formula, symmetry, system, theory, remark, result
single Ga atom adsorbed on monolayer 1T-PtS2, -, -, transition-state theory on PBEsol with r²SCAN+rVV10's prefactor, the same calculation in r2SCAN+rVV10 missed its lab check on barriers, rate per path of hopping in the easiest direction (25 °C) 1.4e+09 s⁻¹; rate per path of hopping in the easiest direction (100 °C) 6.1e+09 s⁻¹; rate per path of hopping in the easiest direction (250 °C) 3.1e+10 s⁻¹; rate per path of hopping in the easiest direction (400 °C) 7.8e+10 s⁻¹
gas-phase ligand exchange SiBr4 + Al(N(CH3)2)3 → SiBr3N(CH3)2 + Al(N(CH3)2)2Br, -, -, r²SCAN-D4//ωB97X-D3(BJ), not checked against measurements, reaction enthalpy at 298 K -75.8 kJ/mol
polar orthorhombic HfO2, "Pca2_1, #29", "F(O)–N(O) center, charge -1, spin 1/2, on the O site with 3 Hf at a mean 2.10 Å and the O site with 4 Hf at a mean 2.18 Å, about C1 symmetry, nucleus: Hf with 7 O at 2.06 to 2.20 Å, 3.3 Å from the atom with the most spin", r²SCAN on HSE06 geometries, "hardly checked against measurements for such a metal; this charge is never the stable one; the electron may be partly the host's own; the orbital term is left out, and may be large; the isotropic part lacks core polarization", isotropic ¹⁷⁷Hf hyperfine coupling a -15.8 MHz; axial ¹⁷⁷Hf hyperfine coupling b (A∥ = a + 2b) 1.92 MHz
4H-SiC, -, "defect pair of a vanadium substitutional on Si and the F interstitial, 4H polytype, charge +1, spin 1/2, on the quasi-cubic site of Si, about C1 symmetry, nucleus: V with 1 F at 1.85 Å, 4 C at 1.91 to 2.14 Å and 3 Si at 2.52 to 2.57 Å, part of the defect and with the most spin", PBEsol on HSE06 geometries, "transition-metal guests' couplings missed their lab check; the orbital term is left out, and may be large", isotropic ⁵¹V hyperfine coupling a -89.2 MHz; axial ⁵¹V hyperfine coupling b (A∥ = a + 2b) -73.9 MHz
amorphous SiO2 with 4.1 OH/nm², -, "band of the antisymmetric C-H stretch of CH2 bonded to C and N (the lower in wavenumber of 2 such; one mode per cell) at the reacting site before the step (O)2Hf(NEtMe)2* + H2O → (O)2Hf(NEtMe)(OH)* + HNEtMe (earlier: Hf(NEtMe)4 binds at O-H and loses NEtMe as HNEtMe, then the grafted group loses NEtMe as HNEtMe to another O-H), 1.5 nm² surface cell", rev-vdW-DF2, "one small patch, and a learned potential made the glass", mean length of the stretching bonds 1.112 Å
Si28B6P4O75 model of BPSG with three B and two P for every 14 Si, -, "reaction Si-O + CH3OH → Si-OCH3 + H-O of one molecule with one Si-O bond, at one 1.64 Å bond picked for a low product, with the attacked Si bonded to 4 O, and the leaving O to 1 P and 1 Si at an angle of 137° to the bond, with the molecule beside it, before it reacts", r²SCAN+rVV10, the glass is a bond-switching model, Bader charge of the attacked Si 3.26 e; Bader charge of the leaving O -1.60 e; Bader charge of the molecule's O -1.16 e; Bader charge of the transferred H 0.60 e
GaAs, -, "Pt(i) center, charge +1, spin 1/2, about C1 symmetry, nucleus: Pt with 3 As at 2.36 to 2.62 Å and 3 Ga at 2.43 to 2.73 Å, part of the defect, 2.36 Å from the atom with the most spin", DD-PBE0 on HSE06 geometries, -, net spin on the atom (in its Voronoi cell) 0.143 electrons
AlN, -, "Ca(Al)–v(N) center, charge +2, atom: Al with 4 N at 1.83 to 2.12 Å and 3 Al at 2.60 to 2.61 Å, 2.7 Å from the defect", HSE06 ΔSCF on r²SCAN geometries, "such values missed their lab check, which had only other elements", core-level Al 2p binding-energy shift (relative to the perfect crystal) 1.41 eV
amorphous Si3N4 surface terminated with 4.3 NH2 and 4.3 NH groups per nm², -, "band of the rock of CH3 bonded to Si (mixed with the antisymmetric Si-N stretch of N bonded to three Si; skeletal bend at Si bonded to three C and N; the 2nd highest in wavenumber of 4 such; one mode per cell) at the reacting site after the step N-H* + SiMe3(NMe2) → N-SiMe3* + HNMe2, 1.2 nm² surface cell", rev-vdW-DF2, "not checked against measurements; one small patch, and a learned potential made the glass; the product may have lower forms", "infrared intensity (per cell, field normal to the surface) 0.5 km/mol"
hexagonal BN, -, "C(B)–v(B) center, at the measured lattice, charge -1, spin 1/2, about Cs symmetry, nucleus: N with 2 B at 1.39 Å, with the most spin", DD-PBE0 on HSE06 geometries, -, isotropic ¹⁴N hyperfine coupling a 107 MHz; axial ¹⁴N hyperfine coupling b (A∥ = a + 2b) 22.8 MHz; quadrupole coupling eQVzz/h of ¹⁴N -0.80 MHz; net spin on the atom (in its Voronoi cell) 0.460 electrons
bixbyite In2O3, "Ia-3, #206", "P(O) center, charge +2, spin 1/2, about C1 symmetry, nucleus: P with 1 O at 1.61 Å and 3 In at 2.36 to 2.74 Å, part of the defect and with the most spin", PBEsol on HSE06 geometries, this charge is never the stable one; the isotropic part lacks core polarization; in a test radical the isotropic part was over 25% off the all-electron value, isotropic ³¹P hyperfine coupling a 101 MHz; axial ³¹P hyperfine coupling b (A∥ = a + 2b) 196 MHz
"bare Si0.5Ge0.5(100), with buckled dimers (p(2×2))", -, "reacted AlMe2Cl (split into CH3AlCl (on Ge and Si) and CH3 (on Si)), coverage 0.82 per nm²", r²SCAN on r²SCAN+rVV10 geometries, one random arrangement of the alloy; other products may be lower, shift of the vacuum level by the adsorbate (relative to the adsorbate-free surface) -0.59 eV
cubic BAs, -, "Si(As)–v(B) center, most stable geometry for each charge state", DD-r²SCAN, not checked against measurements, "relaxation volume (charge -1, Fermi level at the valence band top) -3.2 Å³; relaxation volume (charge -1, Fermi level at the conduction band bottom) -2.2 Å³; slope of the formation energy with tensile biaxial strain in the (001) plane (charge -1, Fermi level at the valence band top, minimum over orientations) 7 meV/%; slope of the formation energy with tensile biaxial strain in the (001) plane (charge -1, Fermi level at the valence band top, maximum over orientations) 121 meV/%; slope of the formation energy with tensile strain under uniaxial stress along [110] (charge -1, Fermi level at the valence band top, minimum over orientations) -42 meV/%; slope of the formation energy with tensile strain under uniaxial stress along [110] (charge -1, Fermi level at the valence band top, maximum over orientations) 81 meV/%"
GaN, -, "Pt(i) center, charge +1, spin 1/2, about C1 symmetry, nucleus: N with 3 Ga at 1.90 to 2.05 Å and 1 Pt at 1.97 Å, 1.97 Å from the atom with the most spin", DD-PBE0 on HSE06 geometries, -, isotropic ¹⁴N hyperfine coupling a 8.61 MHz; axial ¹⁴N hyperfine coupling b (A∥ = a + 2b) 12.2 MHz; quadrupole coupling eQVzz/h of ¹⁴N -1.33 MHz; net spin on the atom (in its Voronoi cell) 0.237 electrons
hydroxylated (0001) surface of wurtzite ZnO with 5.6 bridging OH groups per nm², -, "surface O atom (bonded to H and Zn, and to Sn of the adsorbate; donating an H bond to O; 0.6 Å above the adsorbate-free surface's top heavy atom) beside the adsorbed product of the step O-SnCl3* + H2O → O-SnCl2(OH)* + HCl (earlier: SnCl4 binds at O-H and loses Cl as HCl), at a coverage of 0.92/nm²", PBEsol ΔSCF on r²SCAN+rVV10 geometries, "its lab check passed, but had no case like this; the slab has an unscreened polarization field; the slab's own field lowers the top's lines by roughly 0.2 eV against the substrate's; the product may have lower forms", "core-level O 1s binding energy (from the vacuum level of the adsorbate-free surface, calibrated to one measured line) 534.45 eV; core-level O 1s binding-energy shift (relative to the substrate's own line) 0.93 eV"
the reaction Ni(iPr-amd)2(g) + AlH(CH3)2(g) → NiAl(s) + HiPr-amd(g) + CH3CHCH2(g) + CH3CCH(g) + CH3CN(g) + HCN(g) + 5/2 H2(g) + CH4(g), -, "HiPr-amd: N,N'-diisopropylacetamidine, iPr-amd: N,N'-diisopropylacetamidinate", ωB97M-V with measured sublimation enthalpies and rev-vdW-DF2's formation energy of the solid, this method missed its lab check, reaction enthalpy at 298 K 2.14 eV